Computed values

| Compound | Symmetry | Case | Functional | Remark | Result |
|---|---|---|---|---|---|
| anatase TiO2(001) hydroxylated to 4.7 terminal OH groups/nm² | - | surface Ti atom (bonded to 5 O, and to O of the adsorbate; 1.5 Å below the adsorbate-free surface's top heavy atom) beside intact adsorbed EtCOOH, coverage 0.78 per nm² | r2SCAN ΔSCF on r2SCAN+rVV10 geometries | the real surface's full reconstruction is left out; its calibration, in a metal, may not carry over; less sure for a transition metal in a compound | Ti 2p3/2 binding energy (referenced to the vacuum level of the adsorbate-free surface, calibrated to one measured line) 463.69 eV |
| amorphous In-Zn-O with In:Zn = 1:2 | - | Zn atom (bonded to 4 O; 3.00 Å from the defect) at interstitial H (charge -1; as H on metal; nearest metals Zn at 1.6 Å, Zn at 1.9 Å, In at 2.2 Å, Zn at 3.0 Å and In at 3.4 Å) | r²SCAN | not checked against measurements; a learned potential made the glass; usually not the lowest form at this charge; without the cell's charged background, about 0.2 eV higher per unit of positive charge; with the core hole its sign may differ | initial-state zinc 1s core-electron binding energy minus its mean value in the film without defects 0.37 eV; Zn 1s binding energy shift in the initial-state approximation, relative to the same atom without the defect 0.55 eV |
| the aqueous cleavage of the Si-O bond of Si(OH)-O at a corner of the cube Si8O12, whose other corners bear H (a cluster model of SiO2) by F⁻ | - | 3 further explicit waters, etchant at 1 mol/L, associative path | ωB97M-V/SMD//B3LYP-D4 | this method missed its lab check | effective activation Gibbs energy at 25 °C (maximum rise above the lowest preceding minimum, reactants included) 61.9 kJ mol⁻¹; log10 of the pseudo-first-order Eyring rate constant per bond in s⁻¹ at 25 °C and 1 mol/L etchant 1.9; dilute-limit log k at 25 °C (k = second-order Eyring rate constant per bond in M⁻¹ s⁻¹) 1.9 |
| hydroxyl-covered α-Al2O3(0001) surface bearing 15.3 bridging OH groups nm⁻² | - | reaction O-H* + O-SiH(NMe2)2* → (O)2SiH(NMe2)* + HNMe2 (later ligand exchange; following O-H* + SiH(NMe2)3 → O-SiH(NMe2)2* + HNMe2; the grafted Si is bonded to one O of the surface), 1.37 nm² cell | transition-state theory on r2SCAN+rVV10 | this method missed its lab check on barriers; a higher saddle may lie on the way; a lower path may exist | log10 k (k in s⁻¹) at 100 °C 1.7; log10 k (k in s⁻¹) at 200 °C 4.0; log10 k (k in s⁻¹) at 300 °C 5.4; log10 k (k in s⁻¹) at 400 °C 6.4 |
| amorphous In-Ga-Zn-O (In:Ga:Zn = 2:3:1) | - | O atom (of a hydroxyl; neighbours Ga at 1.86 Å (which has 4 O), In at 2.11 Å (6 O); H at 1.023 Å; 1.02 Å from the defect) at interstitial H (charge +1; as a hydroxyl; nearest metals Ga at 2.3 Å, In at 2.6 Å, In at 2.7 Å, In at 2.9 Å and In at 2.9 Å) | LAK ΔSCF on r2SCAN geometries | a learned potential made the glass; without the cell's charged background, about 0.2 eV higher per unit of positive charge | E_B(O 1s) − ⟨E_B(O 1s, defect-free film)⟩ 1.00 eV |
| amorphous In-Ga-Zn-O (In:Ga:Zn = 5:1:3) | - | O atom (bonded to 2 In and 2 Zn; 3.01 Å from the defect) at an O vacancy (charge +2; the missing O was bonded to 1 In and 3 Zn; nearest metals Zn at 2.2 Å, In at 2.2 Å, Zn at 2.3 Å, Zn at 2.3 Å and In at 2.8 Å) | HSE06 on r2SCAN geometries | such values missed their lab check; a learned potential made the glass | ¹⁷O quadrupole coupling constant (C_Q) -2.18 MHz |
| cubic ordered Ga0.875Al0.125As | F-43m | Na at the Al position, an ordered alloy, with the pure elements as reservoirs | HSE06 | not checked against measurements | defect formation energy at mid-gap 2.81 eV; most stable charge state with the Fermi level at midgap -2 e; defect formation energy ΔH_D,q (q = 0, E_F = E_V) 3.28 eV; defect formation energy ΔH_D,q (q = -1, E_F = E_V) 3.68 eV; defect formation energy ΔH_D,q (q = -2, E_F = E_V) 4.29 eV |
| ZrO2(001) (monoclinic, clean surface) | - | O atom (in CH3O; bonded to C, and to 2 Zr of the surface) of reacted MeOH (split into CH3O (on Zr) and H (on O)), coverage 0.93 per nm² | r2SCAN ΔSCF on r2SCAN+rVV10 geometries | not checked against measurements; the surface is metastable, as it has a lower form; other products may be lower | O 1s CLS (ref. O bonded to H and C in MeOH gas) -2.17 eV; initial-state part of the O 1s shift (relative to O bonded to H and C in gaseous MeOH) 0.75 eV; final-state (screening) part of the O 1s shift (relative to O bonded to H and C in gaseous MeOH) -2.92 eV |
| wurtzite AlN | P63mc | C on N's site next to Zn on Al's site, charge -1, spin 1/2, about C3v symmetry, nucleus: Al with 3 N at 1.89 to 1.92 Å and 1 C at 1.91 Å, 1.91 Å from the atom with the most spin, mean of 3 alike | DD-PBE0 on HSE06 geometries | the isotropic part lacks core polarization | ²⁷Al isotropic hyperfine coupling constant -25.5 MHz; ²⁷Al anisotropic hyperfine constant b (A∥ = a + 2b) 1.86 MHz |
| (110) surface of diamond covered with hydrogen except at the reaction site | - | reaction NH3(g) → NH2* + H* (dissociative adsorption) at two bonded surface atoms (bare C and bare C), 1.07 nm² cell | transition-state theory on r2SCAN+rVV10 | this method missed its lab check on barriers | log₁₀ of the rate of crossing the barrier from the gas, per free site, in s⁻¹, at p = 1 Torr and T = 700 °C -3.7; log₁₀ of the rate of crossing the barrier from the gas, per free site, in s⁻¹, at p = 1 Torr and T = 900 °C -2.7; log₁₀ of the rate of crossing the barrier from the gas, per free site, in s⁻¹, at p = 1 Torr and T = 1100 °C -2.0 |
| amorphous Si2N2O with 1.7 NH2, 3.4 OH and 3.4 NH per nm² | - | etch step (*N)(*O)2Si(OH) + H2O(g) → (*O)2Si(OH)2 + *NH (H2O breaking the Si-N back bond, with a neighbouring group of the surface as the proton's relay), at the Si that starts bonded to O at 1.62, O at 1.63, O at 1.63 and N at 1.71 Å, whose 1.71 Å bond breaks, 1.18 nm² cell | RPBE//r2SCAN+rVV10 | not checked against measurements; its edge-sharing tetrahedra may be unusually reactive; one patch of a glass that a learned potential made; one site of one small amorphous model; the surface is metastable, as it has a lower form | energy change on forming the product from the separated reactants 0.43 eV |
| ordered Hf0.5Zr0.5O2 | Pc | Si at the Hf position next to an O interstitial, polar orthorhombic phase, Hf and Zr in alternate (001) planes, charge -1, spin 1/2, about C1 symmetry, nucleus: O with 1 Si at 1.75 Å, 1 O at 1.98 Å and 2 Zr at 2.14 to 2.29 Å, part of the defect and with the most spin | r2SCAN on HSE06 geometries | this charge is never the stable one | net spin within the atom's Voronoi cell 0.468 electrons |
| polar Pca2₁ HfO2 with cation-site fractions of 3.12% Ba and 3.12% W | - | stress-free, one quasi-random Hf30BaWO64 cell, single domain, axis 1 the long one and 3 along the polarization as counted from fluorite | HSE06 | not checked against measurements | piezoelectric strain coefficient d33 -2.5 pm/V; piezoelectric strain coefficient d31 -11.2 pm/V; piezoelectric strain coefficient d32 -0.4 pm/V; piezoelectric strain coefficient d15 -6.4 pm/V; piezoelectric strain coefficient d24 6.0 pm/V; thin-film piezoelectric coefficient d33,f along c, substrate-clamped -4.72 pm/V |
| α-cristobalite SiO2 (101) with silanol number α_OH = 4.9 nm⁻² (single silanols) | - | C atom (in C4H11N2Sb; bonded to 3 H and N; C-N 1.45 Å) of the adsorbed product of the step O-Sb(NMe2)2* + H → O-Sb(NMe2)(NMeCH2)* + H2 (earlier: Sb(NMe2)3 binds at O-H and loses NMe2 as HNMe2), coverage 0.61 per nm² | PBEsol ΔSCF on r2SCAN+rVV10 geometries | not checked against measurements; the product may have lower forms; less sure, as electrons probably drifted into a level that the hole pulls down | core-level C 1s binding-energy shift (relative to C bonded to 3 H and N in gaseous Sb(NMe2)3) 1.04 eV |
| Ge(100)-(2×1) with mixed SH/H termination, one SH and one H on every dimer, all SH on a common side of the row | - | etch step (*Ge)2(*GeH)Ge(SH) + H2O(g) → (*Ge)2Ge(OH)(SH) + *GeH2 (H2O breaking the Ge-Ge dimer bond), at a site where one Ge atom starts bonded to S at 2.26, Ge at 2.45, Ge at 2.46, Ge at 2.50 Å, 1.28 nm² cell | r2SCAN+rVV10 | this method missed its lab check on barriers | E_a from the adsorbed state 1.30 eV; saddle-point energy relative to the separated reactants 0.89 eV; reverse barrier 0.94 eV |
| volume diffusion of Br in fcc Rh | - | - | r²SCAN | this method missed its lab check | activation energy of diffusion, E_a, with any defect formation energy included 2.88 eV |
| Si diffusion along the Σ7 (321)[-111] symmetric tilt grain boundary in bcc W | - | - | PBEsol | the same calculation in r2SCAN missed its lab check | total activation energy for diffusion along [-111] 0.87 eV; total activation energy for diffusion along [1-45] 4.54 eV; activation energy in the easiest direction minus the bulk value -4.10 eV; activation enthalpy of s·δ·D_gb relative to volume diffusion, lowest-energy direction -5.32 eV |
| monoclinic Ga2O3 | - | Ca at the Ga position next to F at the O position, charge +1, spin 1/2, on the O site with 3 Ga at a mean 1.91 Å and the Ga site with 6 O at a mean 2.00 Å, about C1 symmetry, nucleus: O with 2 Ga at 1.90 to 2.07 Å and 1 Ca at 2.31 Å, with the most spin | HSE06 | - | ¹⁷O Fermi contact term -55.8 MHz; anisotropic part b of the ¹⁷O hyperfine interaction (A∥ = a_iso + 2b) -126 MHz; electric quadrupole interaction constant eQV_zz/h of O-17 -14.1 MHz; nuclear quadrupole coupling asymmetry η 0.55; net spin within the atom's Voronoi cell 0.848 electrons; s-orbital spin population in the atom's PAW sphere 0.013 electrons |
| first transition state in the aqueous oxidation of the Si-Si bond of SiH2-SiH2 in the ring SiH2(SiH2)5 (a cluster model of amorphous silicon) by H2O2 | - | 3 further explicit waters, etchant at 1 mol/L, multistep oxidation; at this point: Si-O forms and 2 H transfers | ωB97M-V/SMD//B3LYP-D4 | - | Wiberg index of the scissile Si–Si bond to the leaving group 0.94; IAO charge on the central Si atom 0.44 e; IAO partial charge of the leaving silicon atom 0.16 e; Wiberg bond index of the forming Si–O bond 0.29 |
| wet-etch step in which HF2⁻ breaks the Ge-Ge bond of GeH-Ge at a corner of a ten-atom germanium cluster terminated by H (cluster model of the (111) Ge face), in aqueous solution | - | 3 further explicit waters, etchant at 1 mol/L, direct path with no adduct | LC-ωPBE-D3(BJ)/SMD//B3LYP-D4 | this method missed its lab check; the change with temperature is unreliable; rough, as its top isn't a saddle; ωB97M-V's barriers for Ge and SiGe are far above those from measured etch rates | log10 of the pseudo-first-order Eyring rate constant per bond in s⁻¹ at 80 °C and 1 mol/L etchant -15.3 |
| the reactant complex of the gas-phase abstraction Cu(Me-amd) + O → Cu(CH3NC(CH2)NCH3) + OH | - | triplet; Me-amd: N,N'-dimethylacetamidinate | ωB97X-D3(BJ) | - | entropy difference ΔS vs. free reactants (298 K, 1 bar) -117.5 J/(mol K); r(Cu–O) for the extra bond linking the two reactants 1.76 Å; order of the additional copper-oxygen bond between the two reacting species from Mayer analysis 1.12; Hirshfeld partial charge summed over the first reactant's atoms 0.35 e; summed atomic spin populations Σρ_spin of the reactant 1 fragment 0.85 |
| interstitial H in non-crystalline In-Ti oxide of metal ratio In:Ti = 5:1 | - | 155-atom sample no. 3, Fermi level at the conduction band minimum, against ½H2 | HSE06 (relaxed in HSE06) | a learned potential made the glass; the activation energy is too high, to judge by measurements on In-Ga-Zn oxides | combined formation (lowest) and long-range migration energy, E_f + E_b, in the +1 charge state 0.33 eV |
| baddeleyite-type HfO2 | - | S at the O position next to Sr at the Hf position, charge -1, spin 1/2, on the O site with 3 Hf at a mean 2.08 Å, about C1 symmetry, nucleus: Sr with 6 O at 2.27 to 2.47 Å and 1 S at 2.92 Å, part of the defect, 2.92 Å from the atom with the most spin | r2SCAN on HSE06 geometries | this charge is never the stable one; the isotropic part lacks core polarization | isotropic ⁸⁷Sr hyperfine coupling constant -7.96 MHz; ⁸⁷Sr anisotropic hyperfine coupling b (A∥ = a + 2b) -2.25 MHz |
| breaking of the Si-O bond in a cluster model of SiO2, Si(OH)F2-OSiH3, on reaction with OH⁻ in the aqueous phase | - | 6 further explicit waters, etchant at 1 mol/L, an alternative to the lowest path found, associative path | ωB97M-V/SMD//B3LYP-D4 | this method missed its lab check | effective activation Gibbs energy at 25 °C (maximum rise above the lowest preceding minimum, reactants included) 65.3 kJ mol⁻¹ |